Calculated properties

Task: estimate the DFT (r2SCAN) result for paracostibite CoSbS (temperature: 900, carriers: electrons, doping: 19).
Answer: AMSET electron mobility along the second-best axis at 900 K 9 cm²/(V s), polar optical phonon (POP) fraction of intrinsic electron scattering at 900 K 86 %, intrinsic electron–polar-phonon scattering rate at 900 K 72.6 per ps, μn from AMSET at 900 K and 10¹⁹ electrons/cm³ 9 cm²/(V s), electron conductivity σn at 900 K (10¹⁹ electrons/cm³, AMSET) 15 S/cm and (S²σ)_max along the best-performing axis (n-type, T = 900 K, AMSET) 50.0 μW/(cm K²)